Calculated properties

MACE-MPA-0 (machine-learned potential) gives TiCrHfN3 [P3m1, no. 156] (remark: not the ground state) a shear modulus (Hill average) of 115.8 GPa, a Young's modulus (Hill average) of 300.2 GPa, an elastic constant C11 of 396.8 GPa, an elastic constant C12 of 167.8 GPa, an elastic constant C13 of 166.3 GPa and an elastic constant C33 of 415.1 GPa.

MACE-MPA-0 (machine-learned potential) gives sodium lanthanum titanate [P4/mmm, no. 123] a volume of 12.0 Å³ per atom.